Calculations on TaNbWRu3 (space group P4mm) with PBEsol yield an average DOS within approximately ±0.2 eV of the Fermi level of 1.002 states/eV per atom.
With vdW-DF-cx, we obtain for BaPdP (space group P63/mmc) an average DOS within approximately ±0.2 eV of the Fermi level of 0.680 states/eV per atom.
Calculations on YPt2Ge2 (space group I4/mmm) with r²SCAN+SOC yield an average DOS within approximately ±0.2 eV of the Fermi level of 0.488 states/eV per atom.
Calculations on PbZn2SnSe4 (space group Pmmm) (in the PbZn2SnS4 lattice) with LDA yield an average DOS within approximately ±0.2 eV of the Fermi level of 0.216 states/eV per atom.
With LDA, we obtain for Cr6InSi (space group Pm-3) (+2% (001) biaxial strain, out-of-plane dimension fixed) an average DOS within approximately ±0.2 eV of the Fermi level of 0.719 states/eV per atom.
Calculations on Sc6LuGaO (space group F-43m) with LAK yield an average DOS within approximately ±0.2 eV of the Fermi level of 0.552 states/eV per atom.
Calculations on RuGa2Al6 (space group P-62m) with r²SCAN+rVV10 yield an average DOS within approximately ±0.2 eV of the Fermi level of 0.246 states/eV per atom.
With vdW-DF-cx, we obtain for ScMn2 (space group Fd-3m) (remark: doubtful) an average DOS within approximately ±0.2 eV of the Fermi level of 1.300 states/eV per atom and a largest atomic spin magnetic moment of 0.191 Bohr magnetons.